{"formula": "SnSiC2", "sg": "R3m", "xc": "DFT (PBEsol)", "B_0 [GPa]": 169}
{"formula": "YI₃", "case": "ultrathin sheet, at the lattice parameters of SbI₃", "xc": "DFT (PBE)", "remark": "doubtful", "hole eff. mass (directional harmonic avg.) [m_0]": 0.591}